Q: What does HSE06 give for Pb substituting for Ti in LiNbO3-type MgTiO3 (space group R3c) (1 in 8)?
A: The calculated max. energy gap near EF is 4.322 eV and the calculated E_gap (HOMO-LUMO) is 4.322 eV.
In the lab, undoped MgTiO3 (R-3) shows a band gap of 3.7 eV (298 K).

Q: What does rev-vdW-DF2 give for trigonal Li2CrO2F (space group P-3m1) (remark: not the ground state)?
A: The calculated max. energy gap near EF is 1.081 eV and the calculated E_gap (HOMO-LUMO) is 1.081 eV.